C9H11N3S2 (P-1) was studied in r2SCAN+rVV10, where its mean Bader basin volume (C) equals 9.9 Å³, its mean Bader basin volume (H) equals 5.9 Å³, its mean Bader basin volume (N) equals 14.5 Å³ and its mean Bader basin volume (S) equals 26.3 Å³.

Within r2SCAN+rVV10, Ba2Sr5Sb3O2 (I4/mmm) (remark: metallic, and in good metals electrons carry most of the heat) is found to have a bulk over shear modulus of 1.77, a longitudinal sound speed of 3.87 km/s, a transverse sound speed of 2.20 km/s, a mean sound speed of 2.44 km/s, a Debye temperature of 234 K and a minimum lattice thermal conductivity of 0.47 W/(m K).